crystal  space group  system  functional  remark  theoretical bandgap energy [eV]
Ca2Rh  Fm-3m  (111) surface, 11.8 Å film  MS0  -  0.00
Pt₄Rh₄V  I4/mmm  (100) face, 8.1 Å film  HSE06  -  0.00
LaNi4Ge2  I4/mcm  (101) surface, 5.2 Å film  HSE06  -  0.00
RuTiSr₄O₈  Cmmm  -  HSE06  doubtful  1.41
NbVSi  Pnma  -  N12  -  0.00
lutetium scandium oxide  P6₃/mmc  (112̄0) face, 7.0 Å film  r²SCAN  -  3.39
CsUAuSe3  Cmcm  (110) surface, 4.0 Å film  PBEsol  doubtful  0.24
MgCs₂Br₄  I4/mmm  -  HSE06  -  4.89
FeMnSi  P6̄2m  (101̄0) face, 21.8 Å film  HSE06  -  0.00
NiO₂F  C222₁  (110) face, 11.9 Å film  HSE06  doubtful: the cells may be in different spin or electronic states, so their differences needn't come from the stated change  0.39
Ag₃NaRa₂Si₂S₈  P2  -  HSE12s  -  2.60
ZnAgAu₂  R3̄m  (112̄0) face, 13.1 Å film  HSE06  -  0.00
Bi₂LaSb₂  Cmcm  (100) face, 4.5 Å film  r²SCAN  -  0.00
YWN3  Ama2  -  GW (G₀W₀@r²SCAN)  -  2.48
Zn₂AuPd₆  Fmmm  -  HSEsol  -  0.00
TaTi₂  P6/mmm  (101̄1) face, 6.8 Å film  r²SCAN  -  0.00